Calculations on MoO2Cl2 adsorbed on a full inhibitor layer of 1,2,4-triazole (bound by triazole + OH* → C2H2N3* + H2O; 2.7 per nm²) on amorphous Al<sub>2</sub>O<sub>3</sub> with 7.2 OH per 100 Å² of surface (1.11 nm² of surface per supercell) with r2SCAN+rVV10 (remark: not checked against measurements; one patch of a glass that a learned potential made; the slab has a lower form) yield a molecular ΔE<sub>ads</sub> (negative for binding) of -1.37 eV.